Simulation summary

Calculations on BiVS4 (space group P-6m2) with DFT (PBEsol) yield a density of states within about 0.2 eV of the Fermi energy of 0.716 states/eV per atom, a spin polarisation in the vicinity of the Fermi level of -27.15 % and a maximum site-projected spin moment of 0.694 μ_B.

Calculations on rhombohedral Hf3TiN4 (space group R-3m) with optB88-vdW yield a cell volume per atom of 11.3 Å3/atom.

Calculations on cubic Sr2GaVO6 (space group Fm-3m) with rSCAN yield an electron effective mass m* of 1.66 m_0.

Calculations on a nanosheet of GeBiSbTe4 (+1% biaxial strain in its plane) with DFT (PBEsol) yield a hole effective mass (harmonic mean over directions) of 0.414 m_0, a total energy per atom referenced to zero strain of 1.425 meV/atom and a mean normal membrane stress (tension positive) of 1.063 N/m.

Calculations on monoclinic HfVO4 (space group P2_1) (+3% biaxial strain in the (010) plane) with DFT (r2SCAN) yield a maximum site-projected spin moment of 1.024 μ_B.

With DFT (PBEsol), we obtain for orthorhombic InScN2 (space group Pna2_1) (-1.2% uniaxial strain along [100]) a cell volume per atom of 14.7 Å3/atom.

Calculations on orthorhombic AgInAsCl (space group I2_12_12_1) (-1% biaxial strain in the (001) plane) with HSE06@PBE (remark: doubtful: the step to a band edge, which was taken from another method's bands, may not hold here) yield a calculated energy gap of 0.87 eV.

Calculations on hexagonal LuGaO3 (space group P6_3/mmc) (-2.4% uniaxial strain along [1-100]) with DFT (PBEsol) yield an average Poisson strain of 0.827 %.

Calculations on monoclinic GaAlO3 (space group Cm) (+0.75% biaxial strain in the (001) plane) with DFT (PBE) (remark: doubtful: it includes the strain energy of another functional's geometry) yield a total energy per atom referenced to zero strain of -2.358 meV/atom.

Calculations on Si4C3Ge (space group Pmm2) (at 4 GPa) with MS2 yield a density of states within about 0.2 eV of the Fermi energy of 0.111 states/eV per atom.

With PET-OMat-S (machine-learned potential), we obtain for Co3Ni2Si10 (space group C2/m) (+1.5% shear strain between [010] and [001]) a total energy per atom referenced to zero strain of 0.441 meV/atom and a τ of 0.741 GPa.

With DFT (PBEsol), we obtain for cubic CuNi4FeS8 (space group F-43m) a lattice parameter along the a axis of 9.330 Å, a mass density of 4.994 g/cm3, a mean nearest-neighbor separation of 2.181 Å, a shortest Ni nearest-neighbour distance of 2.242 Å and a longest center-to-vertex distance in the Ni coordination polyhedron of 2.271 Å.

Calculations on CaTi2SnO6 (space group P4/mmm) with mBJ (remark: doubtful) yield a calculated energy gap of 0.00 eV.

Calculations on monoclinic BiSbNb2Cl16 (space group C2) (+3% uniaxial strain along [010]) with PBE+D3(BJ) yield a longest center-to-vertex distance in the Sb coordination polyhedron of 2.378 Å and an average Poisson strain of -0.963 %.

Calculations on L12 PtNi3 (space group Pm-3m) with CHGNet 0.3.0 (machine-learned potential) yield a wavenumber of the lowest-lying optical phonon at the Brillouin zone centre (negative if imaginary) of 98.72 cm-1.

Calculations on GaBNAs (space group P-6m2) (-1% uniaxial strain along [11-20]) with PET-OMAD-S+D3(BJ) (machine-learned potential) yield a wavenumber of the lowest-lying optical phonon at the Brillouin zone centre (negative if imaginary) of -62.85 cm-1.